DFT results

At the MACE-MPA-0 (machine-learned potential) level, CuAu7 [C2/m, no. 12] (+2% (100) biaxial strain) shows an E_strained − E_unstrained of 5.145 meV per atom and an average in-plane normal stress (+ tensile, − compressive) of 2.232 GPa.
According to PBEsol, Ag2GaAlO4 [P-3m1] has a G_VRH of 55.69 GPa, a Young's modulus E in the Hill approximation of 150.0 GPa, a C11 of 269.9 GPa, a C12 of 88.19 GPa and a C13 of 80.03 GPa.
According to PBE, Sb7GaP4As4 [Pmm2, no. 25] has a ΔHf of 0.0 eV atom⁻¹.
According to MACE-MPA-0 (machine-learned potential), Hf2PbBa3O9 [P4/mmm, no. 123] has a G_VRH of 78.57 GPa, a Young's modulus E in the Hill approximation of 197.2 GPa, a C11 of 256.9 GPa, a C12 of 76.68 GPa, a C13 of 74.12 GPa and a C33 of 243.1 GPa.